Simulation summary

Task: estimate the DD-PBE0 on HSE06 geometries result for Hg on Si's site in 4H-SiC (P63mc) (4H polytype, charge -1, spin 1/2, on the hexagonal site of Si, about C1 symmetry, nucleus: Hg with 4 C at 2.15 to 2.22 Å, part of the defect, 2.22 Å from the atom with the most spin) (remark: the isotropic part lacks core polarization).
Answer: A_iso(¹⁹⁹Hg) -705 MHz and anisotropic ¹⁹⁹Hg hyperfine constant b (A∥ = a + 2b) 173 MHz

Q: What does PW6B95-D3(BJ)//ωB97X-D3(BJ) give for the gas-phase ligand exchange Mo((CH3)3CN)2Cl2 + Si2H6 → MoH((CH3)3CN)2Cl + SiH3SiH2Cl (remark: not checked against measurements)?
A: The reaction enthalpy ΔHr (298 K) is 42.1 kJ mol⁻¹.

Task: estimate the r2SCAN result for the recoil ejection of HfBr from the surface of reconstructed bare monoclinic HfO2(001) with 2.8 nm⁻² of O sites then each taken by 2 Br (collective outward-normal kick to HfBr, 3 Hf-O and 1 Hf-Br surface bonds, Hf 2.47 Å below the highest atom, 1.06 nm² cell, 0 K) (remark: not checked against measurements).
Answer: frozen-geometry removal energy E_rem of neutral HfBr 17.76 eV

Task: estimate the B3LYP-D4/C-PCM result for the wet-etch step in which aqueous H3O⁺ cleaves the Si-Si bond of the Si cluster model SiHF2-SiH3 by acid hydrolysis (extra explicit waters: 3, etchant: 1 M, mechanism: associative) (remark: this method missed its lab check; probably too high, as the hydronium must stay beside the bond).
Answer: rise in G at 25 °C evaluated between the same two points as the ωB97M-V barrier 165.7 kJ mol⁻¹

Q: What does r2SCAN give for an O vacancy near the interface of nitrided SiO2 on 4H-SiC(11-20) (4.6 Å deep in the a-SiO2 layer measured from interface 1, bonded to 2 Si) (remark: one site in one model; the same calculation in HSE06 missed its lab check)?
A: The disproportionation energy U_eff for 2 D^q → D^(q+1) + D^(q−1), q = +1 is -2.20 eV.

Task: estimate the PBEsol result for rutile-phase TiO2 containing 1 Sc in place of Ti and 1 Cl in place of O per 16 formula units (space group Cm, lowest-energy configuration sampled, fully relaxed at zero pressure, a ≤ b in the parent rutile frame) (remark: not checked against measurements; the rutile cell can't hold a distortion that may lower it).
Answer: a 4.658 Å, length of lattice vector b 4.658 Å, cell parameter along the c axis 2.971 Å, Vf.u. 32.20 Å³ and maximum lattice angle deviation from 90° 2.4 degrees

Q: What does r2SCAN+rVV10 give for the band of the antisymmetric N-H stretch of NH2 bonded to two Rh (2 modes per cell) at the reacting site after the step N2H4 → NH2* + NH2* (N2H4 dissociates at its N-N bond) on bare Rh(111) (1.0 nm² cell) (remark: such values missed their lab check in r2SCAN+rVV10; the product may have lower forms)?
A: The ω_harm (intensity-weighted mean) is 3495 cm^-1, the Morse-estimated fundamental ν01 is 3326 cm^-1 and the harmonic frequency with H replaced by D is 2577 cm^-1.

Q: What does r2SCAN+rVV10 give for the etch step F2(g) → F (on a further Si) + F (on the site's own Sn and its neighbour Si), with the surface's Sn-Si parted (the first reaction of F2 near the Sn-Si back bond of (*Si)2(*SiF)SnF; Sn in place of the reacting Si atom) on Si(100)(2×1) with two F atoms per dimer (one on each Si) (1.18 nm² slab model)?
A: The dipole change Δμ per cell along the outward surface normal (adsorbed-product state minus starting surface) is -0.03 e Å.

Q: What does r2SCAN give for an O atom (bonded to 4 Zn; 3.87 Å from the defect) at interstitial H (charge -1; as a hydroxyl; nearest metals Zn at 2.3 Å, Zn at 2.3 Å, Zn at 2.5 Å, Zn at 2.5 Å and In at 2.6 Å) in In-Zn-O in the amorphous phase (In:Zn at. ratio 1:5) (remark: not checked against measurements; a learned potential made the glass; it may ionize in a larger cell; metals trap two of the electrons, and in HSE06 such forms are almost never as stable as charge +1; without the cell's charged background, about 0.2 eV higher per unit of positive charge; with the core hole its sign may differ)?
A: The O 1s BE shift (initial state only) vs. mean O BE of the defect-free film is -0.04 eV and the initial-state contribution to the O 1s binding energy shift, referenced to the same atom with no defect present is -0.23 eV.

Task: estimate the r2SCAN+rVV10 result for the band of the Si-O stretch of OH bonded to Si (mixed with the bend of OH bonded to Si; motion of the slab's own bonds; the lower in wavenumber of 2 such; 2 modes per cell) at the reacting site before the step O-SiMe3* + SiH2(NEt2)2 → O-SiH2(NEt2)* + SiMe3(NEt2) (earlier: SiMe3(NMe2) binds at O-H and loses NMe2 as HNMe2) on Q³ α-cristobalite SiO2(101) surface (4.9 SiOH nm⁻²) (A_cell = 1.6 nm²) (remark: such values missed their lab check in r2SCAN+rVV10).
Answer: ω_harm (intensity-weighted mean) 902 cm^-1 and harmonic frequency with H replaced by D 852 cm^-1

Task: estimate the r2SCAN result for a Si antisite on the N site adjacent to Ge replacing Si (Si_N–Ge_Si) in β-silicon nitride (charge +2, Cs symmetry, atom: the defect's Si, with 4 N and 1 Si as neighbours).
Answer: on-site force constant along the stiffest axis (all other atoms fixed) 51.1 eV/Å², middle eigenvalue of the on-site force-constant matrix with all other atoms held fixed 35.7 eV/Å² and on-site force constant along the softest direction (all other atoms fixed) 22.6 eV/Å²

Task: estimate the r2SCAN on HSE06 geometries result for an interstitial Au atom (Au_i) in wurtzite gallium nitride (P6_3mc) (charge 0, spin 1/2, about C1 symmetry, nucleus: N with 4 Ga at 1.93 to 1.98 Å, 3.08 Å from the atom with the most spin).
Answer: local spin population from Voronoi analysis 0.057 electrons

Task: estimate the ωB97M(2)//PBE0-D3(BJ) result for the gas-phase reaction CH2CNCCH → CH2CN + CHC (remark: not checked against measurements).
Answer: heat of reaction, ΔH, at 298 K 357.8 kJ mol⁻¹

Task: estimate the PBEsol on r2SCAN geometries result for Ti on Al's site in OsAl (Pm-3m) (remark: not checked against measurements).
Answer: defect formation energy of dissolved Ti, chemical potentials fixed by bulk Ti and bulk Al -0.90 eV

Task: estimate the ωB97M-V/SMD//B3LYP-D4 with 12 explicit outer waters result for the aqueous equilibrium [As(H2PO4)(OH)2] + H3PO4 ⇌ [As(H2PO4)2(OH)] + H2O (ligand, in any protonation state: phosphate) (remark: not checked against measurements, and ωB97M-V/SMD's mean absolute error on binding constants is 2.5 log units).
Answer: base-10 logarithm of the equilibrium constant at 25 °C -1.9 and standard reaction free energy ΔG° at 25 °C 10.8 kJ mol⁻¹

Task: estimate the LAK on r2SCAN geometries result for a Ga atom (bonded to 4 O; 2.41 Å from the defect) at interstitial H (charge +1; as a hydroxyl; nearest metals Ga at 2.4 Å, Zn at 2.4 Å, Ga at 2.6 Å, Ga at 3.1 Å and Ga at 3.3 Å) in Ga-Zn-O in the amorphous phase (Ga:Zn at. ratio 2:1) (remark: such values missed their lab check; a learned potential made the glass).
Answer: ⁷¹Ga quadrupole coupling C_Q (eQV_zz/h) -22.2 MHz